Computed values

formula	symmetry	functional	remark	result
Mg7S5SeTe	R3m, #160	PBEsol	-	calculated energy gap 1.26 eV
MgLi2SnSe4	I-4, #82	r2SCAN	-	average volume per atom 25.8 A^3/atom
K2MnCl4Br2	I4/mmm, #139	WC	doubtful: it includes the strain energy of another functional's geometry	E_form -1.50 eV atom⁻¹
Cu3AgO4	Cmmm	HSE06	-	calculated energy gap 0.00 eV